First-principles data

| formula | case | method | Zn-S distance [Å] |
|---|---|---|---|
| gaseous Zn(SMe) | name: (methanethiolato)zinc | ωB97X-D3(BJ) | 2.236 |